Calculated properties

1. SrInF5 (space group C2/c), (110) surface, ending in F over F and F, from the bulk band edges: HSE06 electron affinity χ 5.27 eV